Simulation summary

gaseous In(vinyl)3⁻ (doublet, anion of: trivinylindium) was studied in ωB97X-D3(BJ), where its q_Hirshfeld(In) equals 0.18 e, its Hirshfeld charge on each vinyl ligand equals -0.39 e, its Hirshfeld atomic spin population of indium equals 0.71 and its Hirshfeld spin population on each vinyl ligand equals 0.10.
an isolated neutral O–Ne atom pair (collision treated classically, repulsive wall only, lowest state found, as a function of relative translational energy) was studied in scalar-relativistic LDA (remark: not checked against measurements), where its σ_MT(E = 100 eV) equals 1.46 Å², its σ_MT(E = 300 eV) equals 0.809 Å², its σ_MT(E = 1000 eV) equals 0.352 Å² and its σ_MT(E = 3000 eV) equals 0.127 Å².
Within HSE06 on r2SCAN+rVV10 geometries, polar orthorhombic (Pca21) ZrO2 with Sc on 12.5% of the cation sites and Nb on 12.5% of the cation sites (stress-free, one quasi-random Zr24Sc4Nb4O64 cell, lowest unconstrained path found for polarization reversal in 32 formula units) is found to have a theoretical E_gap (at the transition state) of 4.72 eV.
One H2O molecule in amorphous Si40O70 cell representing SiOₓ at x = 1.75 (at the transition state in the bottleneck of one simulation cell, within a ring of 7 Si and 5 O, centered 1.97 Å from the nearest atom of the unperturbed glass, shortest contact H···O 2.16 Å) was studied in r2SCAN+rVV10 (remark: the glass is a bond-switching model), where its highest harmonic frequency from the guest-only partial Hessian equals 3830 1/cm, its 2nd highest harmonic eigenfrequency of the guest with the glass immobilised equals 3740 1/cm, its 3rd largest harmonic wavenumber of the guest species with the host immobilized equals 1620 1/cm, its 4th highest harmonic normal-mode frequency of the gas species with the glass network fixed equals 470 1/cm, its 5th highest harmonic normal-mode frequency of the gas species with the glass network fixed equals 390 1/cm and its 6th highest harmonic normal-mode frequency of the gas species with the glass network fixed equals 370 1/cm.
Sr on In's site in bixbyite In2O3 (space group Ia-3) (S6-symmetric In site, charge -1) was studied in HSE06 (partly with r2SCAN force constants) + T-matrix (remark: not checked against measurements; the defect's scattering is probably a little low; a weak resonance can come from the cell's size), where its phonon-scattering resonance frequency f_res equals 2.1 THz.
Within rev-vdW-DF2//r2SCAN+rVV10, the reaction GeH4(g) → GeH3* + H* (dissociative adsorption) at the two atoms of one dimer (bare Ge and bare Ge) on clean Ge0.875Sn0.125(001)-(2×1) surface, pseudomorphically strained to Ge (−1.9% strain) (periodic surface cell, 2.56 nm²) (remark: not checked against measurements; one random arrangement of the alloy) is found to have a binding energy before reaction (negative if bound) of -0.30 eV and a reaction energy ΔE, separated reactants → product of -1.27 eV.
Bi on Ga's site in ZnInGaO4 (space group R3m) was studied in HSE, where its ZPL energy for hole capture by the 0 charge state equals 1.54 eV, its reorganization energy for hole capture by the q = 0 defect equals 0.79 eV, its average phonon energy for hole capture in charge state 0 equals 66 meV, its Huang–Rhys factor (lower bound) for hole capture in the 0 charge state equals 12.0, its classical hole capture barrier (q = 0) equals 0.18 eV and its peak photon energy emitted if hole capture by the 0 charge state is radiative equals 0.75 eV.
Within LAK on r2SCAN geometries, the 18 Zn atoms in amorphous phase of In-Ga-Zn-O with 2:1:1 cation stoichiometry (pristine, quenched model 7) (remark: such values missed their lab check; a learned potential made the glass) is found to have an all-site mean magnitude of C_Q (eQV_zz/h) for ⁶⁷Zn of 26.3 MHz, a mean absolute value of C_Q (e²qQ/h) for ⁶⁷Zn in the 14 ZnO4 polyhedra of 24.4 MHz and a mean absolute value of C_Q (e²qQ/h) for ⁶⁷Zn in the 3 ZnO5 polyhedra of 26.8 MHz.
Within HSE, a vacancy–vacancy defect pair (Va_{B}–Va_{N}) in c-BN (charge -1, spin 1/2, about Cs symmetry, nucleus: B with 4 N at 1.48 to 1.60 Å, 3.04 Å from the atom with the most spin, mean of 2 alike) (remark: in a test radical the isotropic part was over 25% off the all-electron value) is found to have a smallest-magnitude ¹¹B A-tensor principal component of -2.20 MHz, a ¹¹B principal hyperfine component A_2 (intermediate in magnitude) of -3.83 MHz, a largest-magnitude principal value of the ¹¹B hyperfine tensor of -4.55 MHz and a core-polarization correction to the ¹¹B Fermi-contact hyperfine coupling of 0.37 MHz.
Within HSE, a substitutional rhenium dopant in Ge (remark: an unsure finite-size correction; spin-orbit coupling matters here, and is left out; less sure for a partly filled d or f shell; this method missed its lab check) is found to have an acceptor level (0/−) above E_v of 0.10 eV and an acceptor level (0/−) below E_c of 0.66 eV.
substitutional In at the Si site 4.4 Å below the Co/Si-terminated CoSi(100) surface was studied in r2SCAN+rVV10 on rescaled rev-vdW-DF2 geometries (remark: the same calculation in rev-vdW-DF2 missed its lab check on pure metals; the slab may have a lower magnetic state; the clean slab may be magnetic), where its ΔE_sub (In from InH3(g) − 3/2 H2(g), Si to Si(s)) equals 0.76 eV.
a lone iridium adatom at a B step on Ir(111) whose edge has aluminum in every second site was studied in GGA-PBEsol (remark: the adatom is metastable, as it's lower once it enters or rearranges the surface; the added element's arrangement is assumed), where its ΔE(terrace → step foot) equals -1.173 eV.
Bis(ethylcyclopentadienyl)ruthenium adsorbed on a full inhibitor layer of (dimethylamino)trimethylsilane (bound by SiMe3(NMe2) + H* → SiC3H9* + C2H7N; 3.4 per nm²), less one molecule per cell, on amorphous TiO2 with 4.1 OH per nm² (1.46 nm² cell, gas at 10 Pa) was studied in transition-state theory on rev-vdW-DF2//r2SCAN+rVV10 (remark: not checked against measurements; one patch of a glass that a learned potential made; with estimated vibrations), where its log10 of the equilibrium fractional coverage by the intact molecule at 250 °C, ignoring reactions equals -6.6.
Within PBE0-D3(BJ)//ωB97X-D3(BJ), the gas-phase dissociative ionization e⁻ + WO2(OH)2 → WO(OH)2⁺ + O + 2 e⁻ (remark: not checked against measurements) is found to have a thermochemical threshold E_th(0 K) of 14.76 eV.
Within HSE06 (partly with r2SCAN force constants) + T-matrix and Boltzmann transport, antimony on the phosphorus site in cubic BP (charge state 0, 1×10²⁰ defects per cm³) (remark: the same calculation in r2SCAN missed its lab check) is found to have a lattice thermal conductivity κ_L at 200 K of 243 W/(m·K), a lattice thermal conductivity κ_L at 400 K of 128 W/(m·K) and a lattice thermal conductivity κ_L at 600 K of 92.6 W/(m·K).
Within r²SCAN, an O atom (of a hydroxyl; neighbours Zn at 2.07 Å (which has 4 O), In at 2.12 Å (5 O); H at 0.981 Å; 0.98 Å from the defect) at interstitial H (charge +1; as a hydroxyl; nearest metals Zn at 2.4 Å, In at 2.7 Å, In at 2.7 Å, In at 2.7 Å and Ga at 3.4 Å) in amorphous phase of In-Ga-Zn-O with 3:1:2 cation stoichiometry (remark: not checked against measurements; a learned potential made the glass; without the cell's charged background, about 0.2 eV higher per unit of positive charge; with the core hole its sign may differ) is found to have an initial-state contribution to the O 1s binding energy shift from the average over O atoms in the defect-free film of 0.63 eV and an initial-state contribution to the O 1s binding energy shift, referenced to the same atom with no defect present of 1.34 eV.